Simulation summary

- tetragonal SrPd$_2$In$_2$ (P4/nmm): r²SCAN ε″ (interband, 3 eV) 5.3, ε″ (interband, 5 eV) 4.6
- trigonal Ba$_3$ZnFe$_2$O$_9$ (P$\bar{3}$m1): r2SCAN+U ε″ (interband, 3 eV) 9.3, ε″ (interband, 5 eV) 2.0
- tetragonal Mg$_2$InBi (P4/mmm): r2SCAN+rVV10 ε″ (interband, 0.5 eV) 80, ε″ (interband, 0.75 eV) 91, ε″ (interband, 1 eV) 36, ε″ (interband, 1.25 eV) 18, ε″ (interband, 1.5 eV) 13, ε″ (interband, 2 eV) 22
- orthorhombic Y$_2$CuGa$_3$ (Pmm2): r²SCAN ε″ (interband, 0.5 eV) 53, ε″ (interband, 0.75 eV) 24, ε″ (interband, 1 eV) 17, ε″ (interband, 1.25 eV) 16, ε″ (interband, 1.5 eV) 22, ε″ (interband, 2 eV) 14
- orthorhombic LaY$_4$Te$_5$ (Immm): r2SCAN+rVV10 ε″ (interband, 0.5 eV) 7.6, ε″ (interband, 0.75 eV) 3.6, ε″ (interband, 1 eV) 2.6, ε″ (interband, 1.25 eV) 2.3, ε″ (interband, 1.5 eV) 2.6, ε″ (interband, 2 eV) 2.8
- rhombohedral Ti$_8$C$_5$ (R$\bar{3}$m): r²SCAN ε″ (interband, 0.5 eV) 67, ε″ (interband, 0.75 eV) 31, ε″ (interband, 1 eV) 26, ε″ (interband, 1.25 eV) 19, ε″ (interband, 1.5 eV) 20, ε″ (interband, 2 eV) 13
- Sc6Ni16Ga7 (Fm-3m): r²SCAN ε″ (interband, 3 eV) 13, ε″ (interband, 5 eV) 6.4
- rhombohedral Mg$_3$Rh$_3$In (R$\bar{3}$m): r²SCAN ε″ (interband, 0.5 eV) 20, ε″ (interband, 0.75 eV) 19, ε″ (interband, 1 eV) 21, ε″ (interband, 1.25 eV) 24, ε″ (interband, 1.5 eV) 26, ε″ (interband, 2 eV) 21